crystal & symmetry & case & functional & remark & result \\
\hline
a regular Al-O bond near the interface of amorphous Al2O3 on amorphous InGaZn4O7 & - & 0.9 Å into the amorphous Al2O3 from interface 1, total charge 0, reaction: Al-O + H2 → Al-H + H-O & RPBE & one path at one site in one model; not checked against measurements & reverse reaction barrier 0.52 eV \\
the gas-phase reaction Si(NCO)4 + NH3 → Si(NCO)3(NH2) + HNCO & - & - & transition-state theory on ωB97M-V//PBE0-D3(BJ) & not checked against measurements; the barrier from the reactants' complex may be much higher & log10 of the rate per molecule in s⁻¹ at a co-reactant partial pressure of 100 Pa and 200 °C -9.2; log10 of the rate per molecule in s⁻¹ at a co-reactant partial pressure of 100 Pa and 300 °C -7.3; log10 of the rate per molecule in s⁻¹ at a co-reactant partial pressure of 100 Pa and 400 °C -5.9 \\
amorphous In-Ga-Zn oxide (In:Ga:Zn = 5:1:6) & - & Zn atom (bonded to 4 O at 1.88 to 2.07 Å), defect-free, quenched sample 4 & HSE06 on r2SCAN geometries & such values missed their lab check; a learned potential made the glass & C_Q (e²qQ/h) of ⁶⁷Zn -27.5 MHz \\
chlorine-doped SnO₂ (space group P42/mnm) with 3.12% of the oxygen substituted (1.7×10²¹ dopant atoms/cm³) & - & non-SOC calculation, ordered array of charge-neutral dopants, local symmetry C_2v, undoped lattice constants from r2SCAN & TASK on r2SCAN geometries & not checked against measurements; another form is close in energy, and other methods may prefer it & free-electron count per dopant 1 \\
polar orthorhombic (space group No. 29) HfO₂ co-substituted with Y (6.25% of cation sites) and Si (3.12% of cation sites) plus compensating O-site vacancies (1.56% of O sites) & - & fully relaxed Hf₂₉Y₂SiO₆₃ supercell, one special quasi-random structure & r2SCAN+rVV10 & - & average Born effective charge of Y 3.99 e; average Born effective charge of Hf 5.17 e; average Born effective charge of Si 3.87 e; average Born effective charge of O -2.57 e \\
perovskite SrTiO3 with 1 La for Sr and 1 Al for Ti in 4 formula units & - & lowest arrangement found, (001) film clamped to the lattice of LaNiO3, space group P2, pseudocubic axes a ≤ b, single domain at 0 K and fixed strain & GGA-PBEsol & the same calculation in r2SCAN+rVV10 missed its lab check; for one orientation of the dopants; r2SCAN+rVV10 missed a lab check of how strain shifts anatase's soft mode; omits the quantum motion that keeps real SrTiO3 non-polar & electric-field-induced polarisation at 1 MV/cm along the softer of the two film-normal directions 7.08 μC/cm2; electrostatic energy density stored at 1 MV/cm in the dielectrically softer direction along the film normal 3.44 J/cm³ \\
H-covered AlN(000-1) & - & reaction H* + H* → H2(g) (recombinative desorption) at two neighbouring top atoms (N-H and N-H), H on three top atoms in four, 1.00 nm² cell & HSE06-D3(BJ)//r2SCAN+rVV10 & not checked against measurements & reaction energy including product desorption 5.19 eV \\
gas-phase dissociation tBu-amd⁻ → (CH3)2CNC(CH3)NC(CH3)3 + CH3⁻ & - & parent molecule: the neutral radical of the N,N'-di-tert-butylacetamidinato ligand & ωB97M-V//ωB97X-D3(BJ) & not checked against measurements & ΔE_diss(0 K) 2.63 eV \\
hexagonal ruthenium (Ru) & P6₃/mmc, #194 & atomic hydrogen adsorbed on the (0001) surface, unreconstructed stepped (01-19) slab, B-type steps (close-packed, triangular microfacet) alternating with A-type, terraces 10.5 Å wide on average, H adatom on an hcp site at the centre of the terrace, 3-fold coordinated by terrace Ru, 8.1 Å of step per adatom & GGA-PBEsol & not checked against measurements & E − E(most stable terrace site) 0.08 eV \\
N on O's site in amorphous In-Zn oxide (In:Zn = 1:3) & - & at an O site originally bonded to Zn at 1.95 Å, Zn at 2.00 Å, Zn at 2.03 Å, In at 2.05 Å & r2SCAN meta-GGA & a learned potential made the glass; not checked against measurements, and a related check on crystals missed; a single hole may be bound too weakly; one site in one model & (+/0) CTL below the CBM 0.66 eV; (0/-) CTL below the CBM 0.49 eV; (+/0) CTL above the VBM 0.21 eV; (0/-) CTL above the VBM 0.38 eV \\
monoclinic HfO2 & P21/c & Fe on Hf's site, charge -1, spin 5/2, about C1 symmetry, nucleus: O with 1 Fe at 1.96 Å and 2 Hf at 2.02 to 2.11 Å, 1.96 Å from the atom with the most spin & r2SCAN on HSE06 geometries & - & ¹⁷O quadrupolar coupling constant C_Q -1.42 MHz; Voronoi atomic spin population ρ 0.160 electrons \\
bare Cu(111) slab & - & Cl atom (bonded to 3 Cu of the surface) of reacted SiMe2Cl2 (split into C2H6ClSi (on Cu) and Cl (on Cu)), adsorbed at a surface density of 1.14 × 10¹⁴ per cm² & r2SCAN on r2SCAN+rVV10 geometries & other products may be lower & net Bader charge of the chlorine atom in the ground state -0.57 e; q_Bader(Cl) with the core hole (hole charge included) -0.04 e; adsorbate's uptake of Bader electrons in response to core ionisation (overstates the charge transfer) 0.54 \\
the gas-phase reaction Hf(NMe2)4 + H2O → Hf(NMe2)3(OH) + HNMe2 & - & - & ωB97M(2)//PBE0-D3(BJ) & not checked against measurements & reaction enthalpy at 298 K -57.4 kJ mol⁻¹ \\
Ce-substituted Pca2₁ HfO₂, 18.8% of cation sites & - & no applied stress, random alloy modelled by one Hf₂₆Ce₆O₆₄ SQS, single-domain, axis convention: 1 the longest axis, 3 parallel to P on the fluorite-referenced branch & DFT-LDA & not checked against measurements & piezo coefficient d33 -2.9 pm/V; piezo coefficient d31 -0.1 pm/V; piezo coefficient d32 -1.6 pm/V; piezo coefficient d15 0.0 pm/V; piezo coefficient d24 8.8 pm/V; d33,f piezo coefficient of a clamped thin film (c-axis direction) -3.56 pm/V \\
polar o-Hf₀.₅Zr₀.₅O₂ co-doped with cation-site Y (3.12%) and anion-site H (1.56%) & - & fully relaxed Zr₁₆Hf₁₅YO₆₃H supercell, one special quasi-random structure & HSE06 hybrid DFT & not checked against measurements & bulk modulus K (VRH) 212 GPa; G_H 111 GPa \\
an isolated pair of neutral Na and Cd atoms & - & lowest electronic state found, classical scattering by the repulsive part of the potential, by centre-of-mass energy & scalar-relativistic Hartree-Fock & not checked against measurements & diffusion cross section at 100 eV 3.62 Å²; diffusion cross section at 300 eV 2.12 Å²; diffusion cross section at 1000 eV 1.04 Å²; diffusion cross section at 3000 eV 0.490 Å² \\
2H-tungsten diselenide & - & vacancy on the Se sublattice (VSe), 2H polytype, at the measured lattice, charge 0, atom: W with 5 Se at 2.49 to 2.53 Å, 2.5 Å from the defect & HSE06 ΔSCF on r2SCAN geometries & such values missed their lab check, which had only other elements & W 4f core-level binding energy shift from the defect-free crystal 0.02 eV \\
Ta(N(CH3)2)5 adsorbed on Al-terminated Al3Ta(110) & - & - & r2SCAN+rVV10//rev-vdW-DF2 & the same calculation in rev-vdW-DF2 missed its lab check & adsorption energy (negative values indicate binding) -0.88 eV; formation energy w.r.t. Ta(s) + CH₄(g) + NH₃(g) + H₂(g) 8.76 eV \\
AlCl₃-adsorbed slab of hydroxylated tetragonal SrTiO₃(001), SrO-ended, with 3.3/nm² OH bridging pairs of Sr and 3.3/nm² lattice OH & - & adsorbed as the whole molecule, 0.83 per square nanometre & r2SCAN+rVV10 & the real surface's reconstruction is left out; the surface is metastable, as it has a lower form & adsorption-induced deformation energy of the surface 1.36 eV; deformation energy of the adsorbate 2.56 eV; interaction energy of the deformed adsorbate and surface -8.24 eV; nonlocal correlation contribution to the adsorption energy (dispersion) -0.46 eV; change in vibrational zero-point energy (ZPE) due to adsorption 0.04 eV; largest harmonic wavenumber of the adsorbed species 734 cm^-1 \\
zinc-blende Si₀.₅Ge₀.₅ & F-43m, #216 & Re substituting for Si (ReSi), atomically ordered alloy, defect with charge q = -1 & r2SCAN meta-GGA & such values missed their lab check; one k-point can split like atoms by about 0.3 eV & mean initial-state Ge 2p binding energy shift of 4 atoms at 2.4 Å from the defect centre, relative to the pristine crystal -0.90 eV \\
N on O's site in amorphous In-Ga-Zn oxide (In:Ga:Zn = 5:1:3) & - & at an O site originally bonded to Ga at 1.88 Å, In at 2.16 Å, In at 2.18 Å, In at 2.23 Å & r2SCAN meta-GGA & a learned potential made the glass; not checked against measurements, and a related check on crystals missed; the RPA puts such levels lower in energy; one site in one model & (+/-) CTL below the CBM 0.33 eV \\
isolated neutral Ba–Lu diatomic system & - & lowest electronic state found, relative to the separated-atom limit & scalar-relativistic LDA & not checked against measurements & E_int at R = 1.5 Å 39.25 eV; E_int at R = 1.6 Å 26.77 eV; E_int at R = 1.8 Å 12.25 eV; E_int at R = 2 Å 5.440 eV; E_int at R = 2.2 Å 2.081 eV; E_int at R = 2.4 Å 0.393 eV \\
monoclinic Co₂Al₉ & P2₁/c, #14 & relaxed using the r2SCAN functional, a the shortest axis and c the longest & LAK + Boltzmann transport with a constant mean free path & the same calculation in r2SCAN missed its lab check; so anisotropic that a polycrystal's value can lie far from the mean & orientationally averaged weak-field ordinary Hall coefficient at 295 K 2.67 ×10⁻¹⁰ m³/C \\
anatase TiO2 with 1 Ga for Ti and 1 Ta for Ti in 8 formula units & - & lowest arrangement found, stress-free, space group P-42m & GGA-PBEsol & not checked against measurements & lowest zone-centre optical mode frequency (24-atom cell, LO–TO splitting neglected) 63 cm^-1; Gamma-point frequency of the top optical branch (24-atom cell, nonanalytic term omitted) 842 cm^-1 \\
elementary step BHBr* + * → BBr* + H* on Mo(321) & - & - & RPBE//rev-vdW-DF2 & the barrier may be too low, as DFT didn't follow the whole path & activation energy from the adsorbed reactant 0.27 eV \\
isolated neutral N–Fe diatomic system & - & lowest state found, classical two-body scattering using the repulsive portion of V(R), COM collision energy & scalar-relativistic PBE0 & not checked against measurements & diffusion cross section at 100 eV 1.81 Å²; diffusion cross section at 300 eV 1.10 Å²; diffusion cross section at 1000 eV 0.543 Å²; diffusion cross section at 3000 eV 0.227 Å² \\
Σ3 (11-1)/(-1-15)[1-10] asymmetric tilt GB in IrAl with the CsCl structure & - & - & r2SCAN + Landauer transport & this method missed its lab check on pure metals' clean boundaries; may not be converged & RA product 8.67 fΩ m²; 1 − T̄ for electrons incident from the (11-1) grain (T̄ = mean transmission probability) 72.8 %; 1 − T̄ for electrons incident from the (-1-15) grain (T̄ = mean transmission probability) 73.3 %; Landauer conductance per unit cross-sectional area 0.08433 ×10¹⁵ S/m² \\
ZrO₂:Bi (Pca2₁, 18.8% cation-site substitution, 4.69% of O sites vacant for charge balance) & - & fully relaxed Zr₂₆Bi₆O₆₁ supercell, one special quasi-random structure & HSE06 hybrid DFT & a more distorted form of the stress-free polar phase is lower & mean static dielectric constant at fixed strain 30.5; static dielectric constant along the long a axis at fixed strain 25.2; constant-strain static dielectric constant, b-axis component 31.8; static relative permittivity ε_r along the polar c-axis at constant strain 34.5 \\
amorphous 4:1:1 indium-gallium-zinc oxide & - & In atom (neighbours O at 2.00, 2.06, 2.14, 2.16 and 2.40 Å; nearest metal In at 3.04 Å; 2.34 Å from the defect) at an O vacancy (charge +2; the missing O was bonded to 1 In, 1 Ga and 2 Zn; nearest metals In at 2.3 Å, Zn at 2.4 Å, Zn at 2.5 Å, Ga at 3.1 Å and Zn at 3.2 Å) & r2SCAN ΔSCF & not checked against measurements; a learned potential made the glass; includes a lasting rearrangement of the glass; without the cell's charged background, about 0.2 eV higher per unit of positive charge & core-electron binding energy shift ΔCEBE of In 3d from the In mean in the defect-free film 0.17 eV \\
gas-phase reaction Hf(NHMe)4 → Hf(NHMe)3 + NHMe & - & - & a collision-limit estimate on ωB97M(2)//PBE0-D3(BJ) & not checked against measurements & log10 of the upper limit to the high-pressure-limit rate constant (s⁻¹) at 200 °C -26.4; log10 of the upper limit to the high-pressure-limit rate constant (s⁻¹) at 300 °C -18.5; log10 of the upper limit to the high-pressure-limit rate constant (s⁻¹) at 400 °C -12.9 \\
zinc-blende silicon carbide & - & H interstitial (Hᵢ), 3C polytype, charge 0, spin 1/2, about Cs symmetry, nucleus: C with 4 Si at 1.89 Å, 6.11 Å from the atom with the most spin, mean of 3 alike & DD-PBE0 on HSE06 geometries & this charge is never the stable one; the cell is far too small for this state & ¹³C isotropic hyperfine parameter a_iso 12.8 MHz; dipolar ¹³C hyperfine coupling constant T (A∥ = a_iso + 2T) 0.02 MHz; Voronoi atomic spin population ρ 0.002 electrons \\
gaseous OsI2 & - & name: osmium diiodide & binary-encounter-Bethe (BEB) theory on Hartree-Fock orbitals with an ωB97M-V threshold & not checked against measurements; its ionization threshold is unsure; Hartree-Fock's electronic state may differ from DFT's & 70 eV total electron ionisation (EI) cross-section 14.8 Å²; 100 eV total electron ionisation (EI) cross-section 13.7 Å²; 200 eV total electron ionisation (EI) cross-section 10.3 Å²; 500 eV total electron ionisation (EI) cross-section 5.78 Å²; 1000 eV total electron ionisation (EI) cross-section 3.45 Å² \\